DFT results

amorphous InGaZnO4 (a-InGaZnO4), Zn atom (bonded to 4 O; 2.78 Å from the defect) at interstitial H (charge -1; as a hydroxyl; nearest metals In at 2.6 Å, Zn at 2.6 Å, Ga at 2.7 Å, In at 2.7 Å and In at 2.7 Å) / LAK on r²SCAN geometries (remark: such values missed their lab check; a learned potential made the glass; metals trap two of the electrons, and in HSE06 such forms are almost never as stable as charge +1) / quadrupole coupling C_Q of ⁶⁷Zn: 21.9 MHz